{"formula": "InAlAsSb", "sg": "No. 25", "xc": "HSE06", "theoretical energy gap [eV]": 0.90}
{"formula": "Pb2MgMoO6", "sg": "I4/m", "xc": "PBE", "atomic volume [Å3/atom]": 12.9}
{"formula": "ordered In₀.₅Al₁.₅O₃", "sg": "No. 146", "xc": "SevenNet-l3i5+D3(BJ) (machine-learned potential)", "single-crystal elastic constant C44 [GPa]": 101.3, "Poisson's ratio νH in the Hill approximation": 0.275, "longitudinal sound velocity vl (polycrystalline) [km s⁻¹]": 8.386, "transverse wave speed cT in a polycrystalline solid [km s⁻¹]": 4.675, "Debye temperature from elastic constants [K]": 730.5}
{"formula": "ordered Ga₀.₇₅Al₀.₂₅P", "sg": "No. 38", "case": "(001) in-plane biaxial strain of +2%, no out-of-plane cell relaxation", "xc": "PBE", "mh* (harmonic average over directions) [m0]": 0.212, "elastic strain energy [meV/atom]": 8.949, "mean in-plane normal stress in the tension-positive convention [GPa]": 3.291}
{"formula": "Li₂TaPO₆", "sg": "No. 146", "xc": "CHGNet 0.3.0+D3(BJ) (machine-learned potential)", "compression modulus [GPa]": 95}
{"formula": "ordered Hf₀.₅Zr₀.₅S₂", "sg": "No. 115", "xc": "PBEsol", "atomic volume [Å3/atom]": 19.9}
{"formula": "body-centered cubic Ta", "xc": "PBE", "single-crystal elastic constant C44 [GPa]": 76.48, "Poisson's ratio νH in the Hill approximation": 0.350, "longitudinal sound velocity vl (polycrystalline) [km s⁻¹]": 4.150, "transverse wave speed cT in a polycrystalline solid [km s⁻¹]": 1.993, "Debye temperature from elastic constants [K]": 253.3, "experimental value": "C44 81.82 GPa (single crystal, 300 K), Poisson's ratio 0.34 (bcc, 298 K), longitudinal speed of sound 4.1 km/s (polycrystal, 293 K), transverse speed of sound 2.031 km/s (298 K, quasi-isotropic), Debye temperature 247 K (extrapolated to infinite temperature)"}
{"formula": "HgGa₂S₄", "sg": "No. 5", "xc": "rSCAN", "theoretical energy gap [eV]": 2.18, "experimental value": "HgGa2S4 (I-4): band gap 2.79 eV (indirect)"}
{"formula": "SrGeTi2O6", "sg": "P4mm", "xc": "PBE", "mh* (harmonic average over directions) [m0]": 0.654}
{"formula": "InTaSe₄", "sg": "No. 187", "case": "pressurized to 2 GPa", "xc": "r2SCAN+D3(BJ)", "a [Å]": 3.522, "unit-cell parameter c [Å]": 12.57, "mass per unit volume [g/cm³]": 7.520, "avg. NN distance rNN [Å]": 2.658, "shortest Se–neighbor distance in the first coordination shell [Å]": 2.610, "longest Se bond length in the first coordination shell [Å]": 2.705}
{"formula": "Ni₆MoSi₆", "sg": "No. 191", "case": "biaxially strained by +1.2% in the (0001) plane", "xc": "PBE", "atomic volume [Å3/atom]": 12.1}
{"formula": "Na₃AsTe₄", "sg": "No. 114", "xc": "PBE", "atomic volume [Å3/atom]": 31.2}